Within r²SCAN, La3Cu2Al3 (space group Cmcm) is found to have an interband ε2 (3 eV) of 9.6 and an interband ε2 (5 eV) of 7.1.